Computed values

the attack of OH⁻, accompanied by N(CH3)4⁺, that cleaves the Ge–Si bond of GeH(SiH3)2-SiH3 (a molecular model of SiGe) in water (3 further explicit waters, etchant at 1 mol/L, its parts already together, direct path with no adduct) was studied in r²SCAN-D4/SMD//B3LYP-D4 (remark: this method missed its lab check; ωB97M-V's barriers for Ge and SiGe are far above those from measured etch rates), where its Gibbs free energy barrier at 25 °C (largest rise from the reactants or any preceding minimum) equals 119.3 kJ mol⁻¹ and its log10 of the pseudo-first-order Eyring rate constant per bond in s⁻¹ at 25 °C and 1 mol/L preassociated etchant equals -8.1.